{"compound": "Ru2WSc(111) surface", "space_group": "Fm-3m, no. 225", "method": "DFT (r2SCAN)", "surface energy γ [J/m^2]": 2.2}
{"compound": "LiGa2Al3O8", "space_group": "P4332", "system": "(210) surface", "method": "DFT (r2SCAN)", "surface energy γ [J/m^2]": 1.9}
{"compound": "Sn12Au3Pd8Os(001) surface", "space_group": "P2/m, no. 10", "method": "DFT (r2SCAN)", "surface energy γ [J/m^2]": 0.9}
{"compound": "TaS(112) surface", "space_group": "P4/nmm, no. 129", "method": "r²SCAN+rVV10", "surface energy γ [J/m^2]": 0.6}
{"compound": "Li3B2N2(201) surface", "space_group": "Immm, no. 71", "method": "r²SCAN+rVV10", "surface energy γ [J/m^2]": 0.7}
{"compound": "Ga3Al5O12", "space_group": "R3", "system": "(2-1-13) surface", "method": "DFT (r2SCAN)", "surface energy γ [J/m^2]": 1.9}
{"compound": "V4TlS8(0001) surface", "space_group": "R3m, no. 160", "system": "a different cut", "method": "DFT (r2SCAN)", "surface energy γ [J/m^2]": 0.1}
{"compound": "GaInPd(111) surface", "space_group": "F-43m, no. 216", "method": "DFT (r2SCAN)", "surface energy γ [J/m^2]": 0.8}
{"compound": "SiB12C2(010) surface", "space_group": "Cm, no. 8", "method": "DFT (r2SCAN)", "surface energy γ [J/m^2]": 3.2}
{"compound": "LaCu3", "space_group": "P21/m", "system": "(001) surface", "method": "r²SCAN+rVV10", "surface energy γ [J/m^2]": 0.9}
{"compound": "GaMg4Ba(102) surface", "space_group": "Pmma, no. 51", "method": "DFT (r2SCAN)", "surface energy γ [J/m^2]": 0.7}
{"compound": "Ti2MoBe", "space_group": "P4/mmm", "system": "(001) surface", "method": "DFT (r2SCAN)", "surface energy γ [J/m^2]": 2.1}